{"formula": "cubic Au5 Cd1", "sg": "F-43m", "xc": "PBE", "remark": "doubtful: it includes the strain energy of another functional's geometry", "ΔHf [eV/atom]": 0.02}
{"formula": "tetragonal B1 Ca3 N3", "sg": "P4/mmm", "case": "-2.4% biaxial strain in the (001) plane", "xc": "HSE06@PBE", "theoretical direct band gap [eV]": 1.625}